DFT results

Co native oxide surface model: wurtzite CoO(0001), 5.7 OH/nm², all bridging, reaction O-H* + Hf(NMe2)4 → O-Hf(NMe2)3* + HNMe2 (Hf(NMe2)4 = tetrakis(dimethylamido)hafnium) at a full inhibitor layer of 3-hexyne (bound by hexyne + H* → C6H11*; 2.8 per nm²), at a gas pressure of 10 Pa, in a 1.40 nm² simulation cell by transition-state theory on rev-vdW-DF2//r2SCAN+rVV10 (remark: not checked against measurements; from a constrained structure, not a true saddle; the final products' energy is unknown; this method nearly closes the oxide's gap; with estimated vibrations) → log10 of the net rate per site in s⁻¹, ignoring competing reactions (150 °C) -49.2, log10 of the net rate per site in s⁻¹, ignoring competing reactions (250 °C) -40.8, log10 of the net rate per site in s⁻¹, ignoring competing reactions (350 °C) -35.1
clean W(110), reaction HfCp(NMe2)3 → C11H22HfN3* + H* (by C-H scission; HfCp(NMe2)3 = (cyclopentadienyl)tris(dimethylamido)hafnium) at a full inhibitor layer of 1-octanethiol (bound by OctSH → C8H17S* + ½ H2; 6.1 per nm²), less one molecule per cell,, at a gas pressure of 10 Pa, in a 1.48 nm² simulation cell by transition-state theory on r2SCAN+rVV10 (remark: not checked against measurements; from a constrained structure, not a true saddle; the final products' energy is unknown; with estimated vibrations) → log10 of the net rate per site in s⁻¹, ignoring competing reactions (150 °C) -55.8, log10 of the net rate per site in s⁻¹, ignoring competing reactions (250 °C) -46.5, log10 of the net rate per site in s⁻¹, ignoring competing reactions (350 °C) -40.2
OH-passivated 4H-SiC(0001) (one Si–OH bond per topmost Si), reaction O-H* + HfCp(NMe2)3 → O-Hf(C5H5)(NMe2)2* + HNMe2 (HfCp(NMe2)3 = (cyclopentadienyl)tris(dimethylamido)hafnium), at a gas pressure of 10 Pa, in a 0.98 nm² simulation cell by transition-state theory on ωB97M-V//r2SCAN+rVV10 (remark: r2SCAN+rVV10 missed its lab check on sticking probabilities; a higher saddle may lie on the way; on the hexagonally stacked one of this polytype's two terraces) → log10 of the net rate per site in s⁻¹, ignoring competing reactions (150 °C) 3.1, log10 of the net rate per site in s⁻¹, ignoring competing reactions (250 °C) 1.8, log10 of the net rate per site in s⁻¹, ignoring competing reactions (350 °C) 0.9, log10 of the net rate per site in s⁻¹, ignoring competing reactions (450 °C) 0.3
a-SiO2 (4.1 OH/nm²), reaction Mo(MeCp)(CO)2(NO) → Mo(MeCp)(CO)(NO)* + CO (Mo(MeCp)(CO)2(NO) = dicarbonyl(methylcyclopentadienyl)(nitrosyl)molybdenum) at a full inhibitor layer of acetic acid (bound by AcOH + OH* → C2H3O2* + H2O; 3.4 per nm²), at a gas pressure of 10 Pa, in a 1.45 nm² simulation cell by transition-state theory on optB88-vdW//r2SCAN+rVV10 (remark: not checked against measurements; an unconfirmed saddle; one patch of a glass that a learned potential made; the separated products may be too high; the slab has a lower form; with estimated vibrations) → log10 of the net rate per site in s⁻¹, ignoring competing reactions (150 °C) -14.3, log10 of the net rate per site in s⁻¹, ignoring competing reactions (250 °C) -12.0, log10 of the net rate per site in s⁻¹, ignoring competing reactions (350 °C) -10.4
a-HfO2 (6.7 OH/nm²), reaction C3H3N2* + H* → imidazole at a full inhibitor layer of imidazole (bound by imidazole + OH* → C3H3N2* + H2O; 3.3 per nm²), 1.19 nm² supercell by transition-state theory on r2SCAN+rVV10 (remark: this method missed its lab check on layers' densities and losses; one patch of a glass that a learned potential made; other bonds change too; the loss may only thin the layer) → log10 of the net rate per site in s⁻¹, ignoring competing reactions (150 °C) -4.7, log10 of the net rate per site in s⁻¹, ignoring competing reactions (250 °C) -0.4, log10 of the net rate per site in s⁻¹, ignoring competing reactions (350 °C) 2.6, log10 of the net rate per site in s⁻¹, ignoring competing reactions (450 °C) 4.6
clean Cu(111), reaction Ru(chd)(CO)3 → Ru(CO)3* + chd* (Ru(chd)(CO)3 = tricarbonyl(1,3-cyclohexadiene)ruthenium) at a full inhibitor layer of aniline (bound by aniline → C6H6N* + ½ H2; 5.4 per nm²), at a gas pressure of 10 Pa, in a 1.48 nm² simulation cell by transition-state theory on rev-vdW-DF2//r2SCAN+rVV10 (remark: not checked against measurements; a surface atom is drawn up, over an unknown barrier; from a constrained structure, not a true saddle; the final products' energy is unknown; with estimated vibrations) → log10 of the net rate per site in s⁻¹, ignoring competing reactions (150 °C) -34.4, log10 of the net rate per site in s⁻¹, ignoring competing reactions (250 °C) -27.9, log10 of the net rate per site in s⁻¹, ignoring competing reactions (350 °C) -23.4
clean TiN (100) facet, reaction [C7H8N]* + Ru(EtCp)2 → EtCp* + [C7H8N]Ru(EtCp) (Ru(EtCp)2 = bis(ethylcyclopentadienyl)ruthenium) at a full inhibitor layer of p-toluidine (bound by toluidine → C7H8N* + ½ H2; 5.6 per nm²), at a gas pressure of 10 Pa, in a 1.78 nm² simulation cell by transition-state theory on optB88-vdW//r2SCAN+rVV10 (remark: not checked against measurements; a surface atom is drawn up, over an unknown barrier; an inhibitor lifts off the surface, over an unknown barrier; from a constrained structure, not a true saddle; its electronic state is in doubt; the final products' energy is unknown; with estimated vibrations) → log10 of the net rate per site in s⁻¹, ignoring competing reactions (150 °C) -93.0, log10 of the net rate per site in s⁻¹, ignoring competing reactions (250 °C) -75.4, log10 of the net rate per site in s⁻¹, ignoring competing reactions (350 °C) -63.4
Ru(0001), with a quarter layer of O in hcp hollows (2×2), reaction Hf(OtBu)4 → C16H35HfO4* + H* (by C-H scission, on the surface's metal atoms; Hf(OtBu)4 = tetrakis(tert-butoxo)hafnium), 1.76 nm² cell, gas at 10 Pa by transition-state theory on r2SCAN+rVV10 (remark: this method missed its lab check on sticking probabilities; assumes that the H is carried off; includes a rearrangement of the surface; other bonds change too; with estimated vibrations) → log10 of the net rate per site in s⁻¹, ignoring competing reactions (150 °C) 4.1, log10 of the net rate per site in s⁻¹, ignoring competing reactions (250 °C) 4.0, log10 of the net rate per site in s⁻¹, ignoring competing reactions (350 °C) 4.0, log10 of the net rate per site in s⁻¹, ignoring competing reactions (450 °C) 3.9